DFT results

DFT (LDA) gives Tl2SCl4Br2 [I4/mmm] an E_form of -0.74 eV per atom.
DFT (LDA) predicts that U2Pt2In [P4/mbm] (remark: not the ground state; doubtful: it includes the strain energy of another functional's geometry) has an E_form of -0.36 eV per atom.
PET-OMat-S (machine-learned potential) predicts that CoPt3Ni4 [Imm2] has an E_form of -0.09 eV per atom.
r2SCAN+rVV10 gives Sn4AtI7 [Cm] an E_form of -0.78 eV per atom.
DFT-r2SCAN gives Hf3Co2Zr2Si5 [Pmm2] an E_form of -0.26 eV per atom.
MACE-MPA-0 (machine-learned potential) predicts that Ru2CoAl3 [P4/mmm] has an E_form of -0.64 eV per atom.
MACE-MPA-0 (machine-learned potential) predicts that BaZrTiO5 [C2/c] has an E_form of -3.34 eV per atom.
MACE-MPA-0 (machine-learned potential) predicts that MgLa2GeO6 [R-3] has an E_form of -3.00 eV per atom.
DFT-r2SCAN gives Cu2HgGeSe3Te [Aem2] an E_form of -0.25 eV per atom.
MACE-MPA-0 (machine-learned potential) gives Cr5Co [Cmmm] (remark: not the ground state) an E_form of 0.09 eV per atom.
PET-OMat-S (machine-learned potential) predicts that TaAu2Pd [Pmmn] has an E_form of -0.23 eV per atom.
DFT-PBEsol gives Zn3SnSe4 [I-42m] an E_form of -0.46 eV per atom.
MACE-MPA-0 (machine-learned potential) predicts that Pb2ZrTiO6 [P4/mmm] has an E_form of -2.47 eV per atom.
DFT (LDA) predicts that Re4Fe2CoNi3 [P4mm] (remark: doubtful: it includes the strain energy of another functional's geometry) has an E_form of 0.19 eV per atom.
AM05 predicts that YHfNO2 [I212121] (remark: doubtful: it includes the strain energy of another functional's geometry) has an E_form of -2.80 eV per atom.
DFT-PBEsol gives ordered Ba0.5Sr0.5Zn [R3m] an E_form of -0.16 eV per atom.